Simulation summary

Q: What does DFT-r2SCAN give for the (010) surface of KLiBr2 in Cmcm (14.5 Å film)?
A: The electron affinity is 2.05 eV.

Task: estimate the r²SCAN+rVV10 result for the (100) surface of NaAg2Cl3 in I4/mmm (7.8 Å film).
Answer: electron affinity 3.47 eV

Task: estimate the DFT-PBEsol result for a (11-20) slab of TlCdAsBr<sub>6</sub> in P312 (film thickness 3.5 Å).
Answer: electron affinity 4.24 eV

Task: estimate the DFT-r2SCAN result for a sheet of WO2F2 (remark: doubtful).
Answer: electron affinity 9.36 eV

Q: What does DFT-HSE06 give for the (11-20) InNiRbCl6 surface in P312, No. 149 (12.7 Å film)?
A: The electron affinity is 3.97 eV.

Q: What does DFT-PBEsol give for a (100) slab of Ca<sub>2</sub>AsH in P4/nmm (film thickness 4.4 Å)?
A: The electron affinity is 1.72 eV.

Q: What does HSE06+D3 give for a two-dimensional (2D) nanosheet of HfZrS<sub>2</sub>Se<sub>2</sub> in P2<sub>1</sub>/m (number of layers: 1)?
A: The electron affinity is 4.98 eV.

Q: What does DFT (LDA) give for a (111) film of Cs2MnBr6 (about 12 Å thick (on the ordered crystal's own axes))?
A: The electron affinity is 5.09 eV.

Task: estimate the DFT-r2SCAN result for the (100) surface of CdHgTe2 in Pnma (11.6 Å film).
Answer: electron affinity 4.27 eV

Q: What does DFT-HSE06 give for a (110) slab of CdSn<sub>4</sub>Se<sub>5</sub> in I4/mmm (film thickness 11.8 Å) (remark: doubtful: this k-mesh is coarse for a metal)?
A: The electron affinity is 3.45 eV.

Task: estimate the r²SCAN+D3(BJ) result for a sheet of Hf3TiS5Se3 in Cm (1 layer).
Answer: electron affinity 5.40 eV

Task: estimate the DFT-PBEsol result for the (11-20) surface of CsHSe in R3m (8.4 Å film).
Answer: electron affinity 1.77 eV